| Formula | Symmetry | Theory | Size of the Hf NMR quadrupolar coupling CQ [MHz] | Highest zero-field quadrupole resonance frequency of the Hf nuclei [MHz] | zz component of the P electric-field-gradient tensor in its principal axis system [×10²¹ V/m²] | η of the EFG at P |
|---|---|---|---|---|---|---|
| Rb2Hf(PO4)2 | P-3, trigonal | r²SCAN | 250 | 53.6 | -2.84 | 0.00 |